DFT results

Te_As substitutional defect at the interface between TiN(001) and In0.5Ga0.5As(001), at a coverage of 1.44 × 10¹⁴ atoms cm⁻² by r²SCAN (remark: the Fermi level reaches a band edge; an idealized interface; this method failed its lab check on Si and Ge) -> shift of the electron barrier (doped less clean) 0.21 eV
Cl interstitial at the C49-TiSi2(021)/Si(110) interface, at a coverage of 1.19 × 10¹⁴ atoms cm⁻² by HSE (remark: another sort of site lies lower; an idealized interface; the same calculation in r2SCAN failed its lab check) -> shift of the electron barrier (doped less clean) -0.13 eV
Te_Si at the Ti5Si3(0001)/Si(111) interface, at a coverage of 0.65 × 10¹⁴ atoms cm⁻² by r²SCAN (remark: another sort of site lies lower; an idealized interface; this method failed its lab check) -> shift of the electron barrier (doped less clean) -0.08 eV
interfacial Te occupying an Ge-or-Si site in the CoSi2(001)/Si0.5Ge0.5(001) contact, at a coverage of 0.81 × 10¹⁴ atoms cm⁻² by r²SCAN (remark: an idealized interface; this method failed its lab check) -> shift of the electron barrier (doped less clean) -0.03 eV
O in place of C at the interface of Mo(110) on 4H-SiC(0001), 1.22×10¹⁴ per cm² by HSE (remark: a coarse k-mesh; an idealized interface; the same calculation in r2SCAN failed its lab check on Si and Ge) -> shift of the electron barrier (doped less clean) -0.16 eV
N_Si substitutional impurity at the NiSi2(110)∥Si(110) interface, at a coverage of 1.59 × 10¹⁴ atoms cm⁻² by HSE (remark: another sort of site lies lower; a coarse k-mesh; a lone dopant may differ; an idealized interface; the same calculation in r2SCAN failed its lab check) -> shift of the electron barrier (doped less clean) 0.19 eV
Al_Si substitutional impurity at the NiSi2(001)∥Si(001) interface, at a coverage of 1.69 × 10¹⁴ atoms cm⁻² by HSE (remark: an idealized interface; the same calculation in r2SCAN failed its lab check) -> shift of the electron barrier (doped less clean) 0.06 eV
interfacial O occupying the N site at the Pd(001)/GaN(0001) contact, at a coverage of 1.42 × 10¹⁴ atoms cm⁻² by r²SCAN (remark: a lone dopant may differ; an idealized interface; this method failed its lab check on Si and Ge) -> shift of the electron barrier (doped less clean) -0.13 eV
As in place of Si at the interface of C54-TiSi2(311) on Si(111), 1.3×10¹⁴ per cm² by HSE (remark: an idealized interface; the same calculation in r2SCAN failed its lab check) -> shift of the electron barrier (doped less clean) 0.01 eV
As_Si at the NiSi(100)/Si(111) interface, at a coverage of 0.65 × 10¹⁴ atoms cm⁻² by r²SCAN (remark: a nearly equal site gives another shift; an idealized interface; this method failed its lab check) -> shift of the electron barrier (doped less clean) -0.02 eV
H as an interstitial at the interface of CoSi2(111) on Si(111), type A, 1.95×10¹⁴ per cm² by r²SCAN (remark: an idealized interface; this method failed its lab check) -> shift of the electron barrier (doped less clean) 0.03 eV
Co in place of Ni at the interface of NiGe(101) on Ge(111), 1.79×10¹⁴ per cm² by HSE (remark: a coarse k-mesh; an idealized interface; the same calculation in r2SCAN failed its lab check) -> shift of the electron barrier (doped less clean) 0.03 eV
P_Si substitutional impurity at the TiN(001)∥Si(001) interface, at a coverage of 1.35 × 10¹⁴ atoms cm⁻² by r²SCAN (remark: an idealized interface; this method failed its lab check) -> shift of the electron barrier (doped less clean) -0.27 eV
Se in place of N at the interface of Pt(311) on GaN(10-10), 0.67×10¹⁴ per cm² by r²SCAN (remark: an idealized interface; this method failed its lab check on Si and Ge) -> shift of the electron barrier (doped less clean) -0.17 eV
TiN(001)/In0.5Ga0.5As(001) interface with interstitial H, at a coverage of 0.72 × 10¹⁴ atoms cm⁻² by r²SCAN (remark: the Fermi level reaches a band edge; an idealized interface; this method failed its lab check on Si and Ge) -> shift of the electron barrier (doped less clean) 0.21 eV
hydrogen interstitial at the NiSi(100)/Si(111) interface, at a coverage of 1.3 × 10¹⁴ atoms cm⁻² by HSE (remark: an idealized interface; the same calculation in r2SCAN failed its lab check) -> shift of the electron barrier (doped less clean) 0.00 eV